According to r2SCAN+rVV10 on rev-vdW-DF2 geometries, an ordered monolayer of the sulfonic acid C18H38O3S (R-SO3H → RSO3* + ½ H2, R = octadecyl) on bare Rh(111) (3.22 molecules per nm², 1 per cell) (remark: not checked against measurements) has a reaction energy per molecule (from the uncoated surface and the gas, negative if favourable) of -2.76 eV and a work function of the uncoated surface of 5.25 eV.
According to r2SCAN+rVV10, HfCp(NMe2)3 adsorbed on fluorinated anatase TiO2(101), with 5.2 terminal F and 5.2 bridging F per nm² (coverage 0.86 × 10¹⁴ cm⁻², molecular state) (remark: the gap nearly closes, so it's sensitive to the cell and method) has a net Bader charge on the adsorbate of 0.96 e, a vacuum level shift on adsorption of -2.56 eV and a magnitude of the adsorbate's Hirshfeld spin moment of 0.99 μB.
According to rev-vdW-DF2, the reaction Ir(EtCp)(cod)* → Ir(cod)* + (EtCp)* on Ir(211) precovered with 1.1 (EtCp) per nm² (1.82 nm² cell, cod: 1,5-cyclooctadiene) (remark: this method missed its lab check on clean surfaces' barriers; the layer rearranges into a higher form than its reference, and a lower one may exist; an adsorbate's ring lies on the surface, and has nearly left its metal; the barrier may be far too high, as the path may not begin at the reactant's lowest pose; the search may have missed a lower arrangement of the layer; the path may rise further; only an estimate, as no saddle converged) has an activation barrier from the adsorbed reactant of 3.20 eV.
At the r²SCAN level, an O atom (bonded to 2 Ga and 1 Zn; 2.88 Å from the defect) at an O vacancy (charge 0; the missing O was bonded to 3 Ga; nearest metals Ga at 1.5 Å, Ga at 1.6 Å, Ga at 2.1 Å, Ga at 3.6 Å and Ga at 3.7 Å) in amorphous Ga-Zn-O with Ga:Zn = 5:1 (remark: not checked against measurements; a learned potential made the glass; with the core hole its sign may differ) shows an initial-state O 1s binding-energy shift (relative to its element's mean in the defect-free film) of -0.04 eV and an initial-state O 1s binding-energy shift (relative to the same atom without the defect) of -0.27 eV.
At the r2SCAN + Kubo-Greenwood on PBEsol geometries level, a random distribution of Mo on the Ni sublattice of NiAl (Pm3̄m) (c = 11.8/100 per lattice site, or 24% relative to Ni sites only, static ions, directional average) shows a residual resistivity of 122 μΩ cm and a residual resistivity per defect concentration of 10 μΩ cm per % of sites.
According to HSE06 on r2SCAN geometries, MgZnO₂(Pmc21):Ce_Mg 6.25%, 1.3×10²¹ cm⁻³ (long-range-ordered alloy, regularly spaced neutral dopants, constrained to the pristine r2SCAN cell, no SO coupling) (remark: not checked against measurements) has a band velocity relative to the undoped band's (corrected for the array's band folding, at the Fermi surface) of 1.01, a spectral weight kept by the unfolded band (at the Fermi surface) of 94 %, a share of the band on Ce (at the Fermi surface) of 3.7 % and a share of the band on the replaced atom before doping (at the Fermi surface) of 0.6 %.
According to r²SCAN, an O atom (bonded to 3 Ga; 3.73 Å from the defect) at interstitial H (charge -1; as a hydroxyl; nearest metals Ga at 2.3 Å, Ga at 2.5 Å, Ga at 2.5 Å, Ga at 2.9 Å and In at 3.3 Å) in amorphous In-Ga-Zn-O (In:Ga:Zn = 1:4:1) (remark: not checked against measurements; a learned potential made the glass; metals trap two of the electrons, and in HSE06 such forms are almost never as stable as charge +1; includes a lasting rearrangement of the glass; without the cell's charged background, about 0.2 eV higher per unit of positive charge; with the core hole its sign may differ) has an initial-state O 1s binding-energy shift (relative to its element's mean in the defect-free film) of 0.77 eV and an initial-state O 1s binding-energy shift (relative to the same atom without the defect) of 0.25 eV.
According to r2SCAN+rVV10 on r2SCAN geometries, cleavage along the (100) plane of InAs (F4̄3m) (cleaved between atomic layers 1.53 Å apart, one surface In-terminated and the other As-terminated) (remark: not checked against measurements; may depend on the slab's thickness) has a rigid work of separation (both faces together, unrelaxed) of 3.24 J/m².